a Σ5(210) grain boundary in Cu with C in hole 2 by r²SCAN → average segregation energy per defect -0.928 eV, GB energy -0.0338 J/m^2, excess free volume 0.698 Å, resistance-area product 0.975 fΩ m²